| compound | space group | case | method | electronic density of states near the Fermi level (within about 0.2 eV) [states/eV per atom] | spin polarisation near the Fermi level [%] | maximum local spin moment [μB] |
|---|---|---|---|---|---|---|
| D019 WCo3 | P63/mmc | (0001) surface, 4.1 Å film | DFT-PBE | 1.144 | -71.12 | 0.788 |